- Pd6AgHg5 in P2/m: r2SCAN+rVV10 volume 17 Å³ per atom
- Nb7Rh in R-3m: r2SCAN volume 17 Å³ per atom
- scheelite SrWO4 in I41/a: HSE06 volume 15 Å³ per atom
- Sn7GeO8(SO4)8 in P-1: r2SCANh volume 13 Å³ per atom